RS-DDH predicts that KLiSeO$_4$ (Imm2) has a calculated band gap E$_g$ of 8.56 eV.

HISS predicts that the (11-20) face of SrCuO$_6$I (P312) (5.1 Å thin film) has a calculated band gap E$_g$ of 2.81 eV.

rev-vdW-DF2 gives the (101) face of ZrNi$_2$Ge$_3$ (I4/mmm) (7.7 Å thin film) a calculated band gap E$_g$ of 0.00 eV.

DFT-PBEsol predicts that SrY$_4$Rh$_5$ (P4/mmm) has a calculated band gap E$_g$ of 0.00 eV.

PBEsol+SOC predicts that the (100) face of Ni$_3$Cu$_4$ (C2/m) (5.4 Å thin film) has a calculated band gap E$_g$ of 0.00 eV.

r2SCAN+SOC predicts that the (10-10) face of Cu$_3$Sn$_2$Bi (P6$_3$/mmc) (3.6 Å thin film) has a calculated band gap E$_g$ of 0.00 eV.

HISS gives the (010) face of TiBi$_2$ (Fddd) (5.1 Å thin film) a calculated band gap E$_g$ of 0.00 eV.

HISS gives the (100) surface of ScZrAl (I4mm) (11.0 Å film) a calculated band gap E$_g$ of 0.00 eV.

HSE12s gives Ca3Mg2In2 (Immm) a calculated band gap E$_g$ of 0.00 eV.

DFT-HSE06 gives DyCuOSe (P4/nmm) (remark: not the ground state; doubtful) a calculated band gap E$_g$ of 2.52 eV.

HISS predicts that In$_3$As$_2$Sb (Cmc2$_1$) has a calculated band gap E$_g$ of 0.38 eV.

DFT-r2SCAN gives Be$_2$SnGeP$_4$ (I-4) a calculated band gap E$_g$ of 1.18 eV.

DFT-PBEsol predicts that the (001) face of V$_3$Ni$_2$ (I4/mmm) (9.5 Å thin film) has a calculated band gap E$_g$ of 0.00 eV.

In the lab, Ti3Sb (phase not stated) shows a band gap of 0 eV (a metal, no gap). DFT-HSE06 gives Ti$_3$Sb (Pm-3m) a calculated band gap E$_g$ of 0.00 eV.

DFT-PBEsol predicts that In$_2$AlAsSb$_2$ (F222) has a calculated band gap E$_g$ of 0.00 eV.

DFT-HSE06 gives BeZn$_2$TeSe$_2$ (Cm) a calculated band gap E$_g$ of 2.33 eV.

Measurements on bulk KTaO3 (perovskite, Pm-3m) find a band gap of 3.6 eV. DFT-HSE06 predicts that the (110) face of KTaO$_3$ (C2/c) (7.8 Å thin film) has a calculated band gap E$_g$ of 4.92 eV.

DFT-HSE06 gives Cu$_4$CdHgSi$_2$O$_8$ (Pm) a calculated band gap E$_g$ of 0.42 eV.

EV93 predicts that the (001) face of Mg$_4$Pt$_2$Ga$_3$ (C2/m) (10.9 Å thin film) has a calculated band gap E$_g$ of 0.00 eV.

GW (G0W0 from HSE06) gives NaLiCa2In2F12 (P3) a calculated band gap E$_g$ of 8.67 eV.

MS1 gives the (010) face of Ga$_2$AlB$_2$P$_5$ (Cm) (3.5 Å thin film) a calculated band gap E$_g$ of 2.00 eV.

DFT-HSE06 predicts that Cs2Rb3CuSb2 (R3m) has a calculated band gap E$_g$ of 1.42 eV.

HISS gives the (010) surface of InAlBSb3 (Imm2) (6.2 Å film) a calculated band gap E$_g$ of 0.00 eV.

SCAN+rVV10 gives wolframite InNbO$_4$ a calculated band gap E$_g$ of 3.77 eV.

DFT-PBEsol gives the (001) face of Ta$_5$Ru$_6$Ni (Immm) (19.1 Å thin film) a calculated band gap E$_g$ of 0.00 eV.

DFT-HSE06 predicts that the (100) face of Tl$_2$ZnSiTe$_4$ (I-42m) (8.3 Å thin film) has a calculated band gap E$_g$ of 1.31 eV.

PBEsol+DMFT gives the (100) face of Ta$_5$Mo$_4$ (I4/mmm) (4.8 Å thin film) a calculated band gap E$_g$ of 0.00 eV.

DFT-HSE06 predicts that a (100) film of Fr2SnI4 (about 9 Å thick (on the ordered crystal's own axes), with Br for the outermost I) has a calculated band gap E$_g$ of 1.99 eV.

MS1 gives Ta$_4$Rh (I4/m) a calculated band gap E$_g$ of 0.00 eV.

DFT-r2SCAN predicts that IrAg$_2$Zn$_6$ (C2/m) has a calculated band gap E$_g$ of 0.00 eV.

DFT-PBEsol predicts that K$_2$In$_2$I$_5$Br (P1) has a calculated band gap E$_g$ of 0.35 eV.

rev-vdW-DF2 gives RhPtGe$_2$ (Pmn2$_1$) a calculated band gap E$_g$ of 0.00 eV.